Crystal; System; Functional; Remark; Transition-state level, with the zero of energy at the separated reactants [eV]; Activation barrier from the adsorbed state [eV]; ΔE_TS, inhibited minus uninhibited surface, each at its best site [eV]
clean (110) surface of tungsten; "reaction HfCl4 → HfCl3* + Cl* at a full inhibitor layer of pyridine (bound by pyridine → C5H4N* + ½ H2; 4.7 per nm²), less one molecule per cell,, 1.48 nm² cell"; r²SCAN+rVV10; "not checked against measurements; a higher saddle may lie on the way; the inhibitors move aside, over an unknown barrier"; -1.12; 1.90; 1.90